Calculated properties

Compound & Case & Functional & Result \\
\hline
hydrogen-covered GaP(001)-(2×2) surface & reaction GaCH3(g) → GaCH3* (adsorption of a growth species), one H on each dimer, 1.18 nm² cell & r2SCAN+rVV10 & shortest bond from the adsorbed Ga to the surface's P 2.44 Å; Hirshfeld charge of the adsorbed Ga atom 0.22 e; Hirshfeld charge of the adsorbed C atom -0.25 e \\
clean InP(110) surface & reaction GaCl(g) → GaCl* (adsorption of a growth species), 1.47 nm² cell & r2SCAN+rVV10 & shortest bond from the adsorbed Ga to the surface's P 2.49 Å; shortest bond from the adsorbed Ga to the surface's In 2.91 Å; shortest bond from the adsorbed Cl to the surface's In 2.65 Å \\